{"formula": "PdCrSnO6", "sg": "P42nm", "xc": "r2SCAN and PBEsol+U", "centre of the most intense infrared absorption band [cm-1]": 533, "integrated molar absorption coefficient of the strongest IR band [km/mol]": 2643, "sum of IR intensities [km/mol]": 10051, "max. polar LO freq. [cm-1]": 746}
{"formula": "SrSn3S4", "sg": "Pm", "xc": "r2SCAN+rVV10 and r2SCAN", "centre of the most intense infrared absorption band [cm-1]": 164, "integrated molar absorption coefficient of the strongest IR band [km/mol]": 1921, "sum of IR intensities [km/mol]": 5234, "max. polar LO freq. [cm-1]": 313}